DFT results

1. Gd3Co3Ga [Cmcm]: DFT (r2SCAN) ΔE$_f$ -0.22 eV atom⁻¹
2. Rb$_2$Se$_2$O$_7$ [C2/c, #15]: DFT (r2SCAN) average Rb Bader charge 0.91 e, average Se Bader charge 2.89 e, average O Bader charge -1.09 e
3. CuLaRaS$_3$ [Cmcm, #63]: hybrid DFT (HSE06) calculated band gap 2.34 eV
4. PuAg$_2$LaO$_2$Se$_2$ [P4mm, #99]: DFT (r2SCAN) electron mass m* in the basal (ab) plane 1.9 m_e, electron effective mass along the c axis 30 m_e
5. NaAgPtF6 [P-31c]: DFT (r2SCAN) avg. Bader vol. (Na) 8.3 Å³, avg. Bader vol. (Ag) 20.0 Å³, avg. Bader vol. (Pt) 12.6 Å³, avg. Bader vol. (F) 15.1 Å³
6. SrAg2F6 [Cmcm]: DFT (r2SCAN) elastic stiffness C44 7.2 GPa, elastic stiffness C55 6.0 GPa, elastic stiffness C66 16.1 GPa
7. Bi$_2$AgY [P4/nmm, #129]: r2SCAN+rVV10 unscreened plasma energy of the conduction electrons 4.70 eV, lowest of the three principal unscreened plasma energies 2.85 eV, lowest plasmon frequency 13.23 eV, absorptance averaged over the solar spectrum in the opaque limit 41 %, luminous transmittance T$_{lum}$ for a 10 nm thin film 22 %, width of the energy range where the principal components of Re ε differ in sign 0.00 eV
8. BiAg$_2$AsS$_4$ [Imma, #74]: DFT (r2SCAN) elastic stiffness C44 23.6 GPa, elastic stiffness C55 22.4 GPa, elastic stiffness C66 21.2 GPa
9. Zr5FePt2 [Pbam]: DFT (r2SCAN) number of electrons in occupied 4d states per Zr atom 3.0, zirconium 4d band centre (filled states only, Fermi level at zero) -2.13 eV, number of electrons in occupied 3d states per Fe atom 7.0, iron 3d band centre (filled states only, Fermi level at zero) -2.08 eV, number of electrons in occupied 5d states per Pt atom 8.8, platinum 5d band centre (filled states only, Fermi level at zero) -4.02 eV
10. Sn$_2$Mg$_2$CaSr [P$\bar{3}$m1, #164]: DFT (r2SCAN) Mg quadrupolar asymmetry parameter η$_Q$ 0.00, size of the Mg NMR quadrupolar coupling C$_Q$ 9.05 MHz, Mg NQR frequency ν$_{NQR}$ (highest line) 2.72 MHz, EFG V$_{zz}$ (Sn) 2.27 ×10²¹ V/m², Sn quadrupolar asymmetry parameter η$_Q$ 0.00
11. La2NiRu3 [R-3m]: DFT (r2SCAN) nearest-neighbour Ru–Ru distance 2.65 Å, minimum Ni–Ru interatomic distance 2.72 Å, minimum La–Ru interatomic distance 3.12 Å
12. FeTlKBr$_5$ [C2/c, #15]: hybrid DFT (HSE06) calculated minimum vertical gap between the valence and conduction bands 2.53 eV, calculated energy gap including spin-orbit interaction 2.47 eV